DFT results

At the r2SCAN+D3(BJ) level, a sheet of TaWS3Se in Pm (2 layers) (remark: doubtful) shows a work function of 5.7 eV.
According to DFT-HSE06, the (100) surface of SrIrGe3 in I4mm (8.9 Å film) has a work function of 4.0 eV.
According to DFT-PBEsol, Pd4Cu3In2(010) in C2/m (8.1-Å-thick slab) has a work function of 4.6 eV.
At the DFT-PBEsol level, a (0001) surface slab of Ir (thickness ≈ 13 Å) shows a work function of 5.6 eV.
At the DFT-HSE06 level, the (10-11) surface of ZrTa2Ir2Ga2 in R-3m (3.7 Å film) shows a work function of 4.6 eV.
At the DFT-PBEsol level, Ti4SnPN2(11-20) in P-6m2 (6.2-Å-thick slab) shows a work function of 3.8 eV.
According to r2SCAN+SOC, the (110) surface of Y2ZnIn in Fm-3m (7.7 Å film) has a work function of 3.7 eV.
At the DFT-r2SCAN level, RuNbO4(100) in P-421m (9.6-Å-thick slab) shows a work function of 6.3 eV.
At the r2SCAN+SOC level, TaNb4Mn5(101) in P4/mmm (11.9-Å-thick slab) shows a work function of 3.8 eV.
According to HSE03, LaHfNbN3(100) in P21/m (5.6-Å-thick slab) has a work function of 2.7 eV.
According to optB88-vdW, Ti2VN3(010) in P21/m (4.4-Å-thick slab) has a work function of 3.5 eV.
According to r2SCAN+D3(BJ)+SOC, the (10-10) surface of La3ZnIn2 in P-3m1 (14.1 Å film) has a work function of 3.1 eV.